Crystal & Symmetry & Method & Shear modulus [GPa] & Young's modulus [GPa] & Poisson ratio & Density [g/cm³] & Hydrostatic bulk modulus [GPa] & Universal anisotropy index & measured \\
\hline
tetragonal Sr2MgRh4Sn3 & P-4m2, tetragonal & r²SCAN & 31.6 & 85.3 & 0.35 & 7.37 & 94.2 & 0.25 & - \\
tetragonal Zr5NbFe4 & P4/mmm, tetragonal & r²SCAN & 48.4 & 128 & 0.32 & 7.50 & 121 & 0.49 & - \\
tetragonal Fe2Pd9Ag & P4/mmm, tetragonal & r²SCAN & 58.4 & 158 & 0.35 & 11 & 174 & 0.94 & - \\
hexagonal HfTe & P-6m2, hexagonal & r²SCAN & 61.0 & 154 & 0.26 & 10.8 & 106 & 1.3 & - \\
monoclinic CaBiCrO5 & P21/c, monoclinic & r2SCAN+U & 27.1 & 70.1 & 0.29 & 4.98 & 54.1 & 1.5 & - \\
cubic YCu4Au3O12 & Im-3, cubic & r²SCAN & 99.4 & 256 & 0.29 & 9.06 & 200 & 0.00 & - \\
SrZnSi & P63/mmc & r²SCAN & 43.9 & 104 & 0.18 & 4.21 & 53.7 & 0.41 & density 4.13 g/cm³ (Ni2In type, direct density measurement) \\
Nb4AuIn & Cmmm & r²SCAN & 62.4 & 166 & 0.33 & 10.3 & 164 & 0.30 & - \\
Sc5MgCu6 & Immm & r²SCAN & 41.0 & 107 & 0.30 & 5.22 & 89.5 & 0.25 & - \\
tetragonal Ba3Ag & P4/mmm, tetragonal & r²SCAN & 7.9 & 19.9 & 0.25 & 4.39 & 13.4 & 0.61 & - \\
monoclinic ThC2 & - & r²SCAN & 51.8 & 136 & 0.32 & 9.05 & 122 & 2.1 & density 8.96 g/cm³ (monoclinic) \\
triclinic C9H14N3O10S3Sm & P-1, triclinic & r2SCAN+rVV10 & 10.5 & 27.4 & 0.31 & 2.32 & 22.1 & 1.7 & - \\
RhPdZnIn & Pmmm & r²SCAN & 64.8 & 172 & 0.33 & 10.6 & 164 & 1.1 & - \\
Mg3Pt2Cu & Cmmm & r²SCAN & 30.5 & 83.8 & 0.37 & 9.45 & 111 & 12 & - \\
monoclinic C2H2KN9 & P21/c, monoclinic & r2SCAN+rVV10 & 7.3 & 19.7 & 0.35 & 1.97 & 18.8 & 6.0 & - \\
tetragonal MgPtZn2 & I4/mmm, tetragonal & r²SCAN & 52.3 & 138 & 0.32 & 9.90 & 125 & 2.4 & - \\
tetragonal Cr2NiRh5 & I4/mmm, tetragonal & r²SCAN & 133 & 329 & 0.24 & 10.6 & 211 & 0.50 & - \\
monoclinic Ti3Ni4P4 & Pm, monoclinic & r²SCAN & 98.4 & 249 & 0.27 & 5.80 & 176 & 0.11 & - \\
orthorhombic Ca2LaPt3 & Cmmm, orthorhombic & r²SCAN & 29.4 & 78.6 & 0.34 & 10.1 & 79.7 & 0.04 & - \\
Sr2CoO3Cl & P21/m & r2SCAN+U & 36.3 & 93.0 & 0.28 & 4.80 & 65.7 & 2.1 & - \\
Ni4CoFeS8 & F-43m & r²SCAN & 36.0 & 94.8 & 0.32 & 4.59 & 86.7 & 0.37 & - \\
cubic Au4Sn3 & I-43d, cubic & r²SCAN & 6.3 & 18.4 & 0.47 & 12.7 & 87.6 & 5.0 & - \\
cubic ZnInF3 & Pm-3m, cubic & r²SCAN & 30.8 & 82.5 & 0.34 & 5.65 & 85.8 & 0.00 & - \\
monoclinic Sc3Au4Si2 & C2/m, monoclinic & r²SCAN & 49.1 & 130 & 0.32 & 9.95 & 112 & 0.44 & - \\